With DFT (r2SCAN), we obtain for the F-S pair (F on Cu's site and S on Cu's site) in Cu in Fm-3m (108-site supercell, 2.91 Å apart, on lattice sites 2.53 Å apart, sharing no host neighbours) a shortest S-Cu distance of 2.51 Å and a displacement of S off the lattice site of 0.02 Å.